Calculated properties

gaseous SiMe2(OEt), name: ethoxodimethylsilicon by G0W0@ωB97X-D3(BJ)//ωB97X-D3(BJ) (remark: not checked against measurements) -> binding energy of occupied level 1 (counted from the highest, with levels of like energy grouped) 7.5 eV, binding energy of occupied level 2 (counted from the highest, with levels of like energy grouped) 10.5 eV, binding energy of occupied level 3 (counted from the highest, with levels of like energy grouped) 10.7 eV, binding energy of occupied level 4 (counted from the highest, with levels of like energy grouped) 11.0 eV, binding energy of occupied level 5 (counted from the highest, with levels of like energy grouped) 11.3 eV, binding energy of occupied level 6 (counted from the highest, with levels of like energy grouped) 11.7 eV
gaseous CHF2OCH3, name: difluoromethyl methyl ether by G0W0@ωB97X-D3(BJ)//ωB97X-D3(BJ) -> binding energy of occupied level 1 (counted from the highest, with levels of like energy grouped) 12.1 eV, binding energy of occupied level 2 (counted from the highest, with levels of like energy grouped) 13.4 eV, binding energy of occupied level 3 (counted from the highest, with levels of like energy grouped) 14.2 eV, binding energy of occupied level 4 (counted from the highest, with levels of like energy grouped) 15.0 eV, binding energy of occupied level 5 (counted from the highest, with levels of like energy grouped) 15.4 eV, binding energy of occupied level 6 (counted from the highest, with levels of like energy grouped) 15.8 eV
gaseous OsF3, name: osmium trifluoride by G0W0@ωB97X-D3(BJ)//ωB97X-D3(BJ) (remark: not checked against measurements) -> binding energy of occupied level 1 (counted from the highest, with levels of like energy grouped) 9.9 eV, binding energy of occupied level 2 (counted from the highest, with levels of like energy grouped) 10.7 eV, binding energy of occupied level 3 (counted from the highest, with levels of like energy grouped) 11.1 eV, binding energy of occupied level 4 (counted from the highest, with levels of like energy grouped) 11.3 eV, binding energy of occupied level 5 (counted from the highest, with levels of like energy grouped) 11.9 eV, binding energy of occupied level 6 (counted from the highest, with levels of like energy grouped) 14.7 eV
gaseous Y(vinyl)3, name: trivinylyttrium by G0W0@ωB97X-D3(BJ)//ωB97X-D3(BJ) (remark: not checked against measurements) -> binding energy of occupied level 1 (counted from the highest, with levels of like energy grouped) 9.0 eV, binding energy of occupied level 2 (counted from the highest, with levels of like energy grouped) 9.4 eV, binding energy of occupied level 3 (counted from the highest, with levels of like energy grouped) 10.0 eV, binding energy of occupied level 4 (counted from the highest, with levels of like energy grouped) 10.3 eV, binding energy of occupied level 5 (counted from the highest, with levels of like energy grouped) 10.6 eV, binding energy of occupied level 6 (counted from the highest, with levels of like energy grouped) 13.6 eV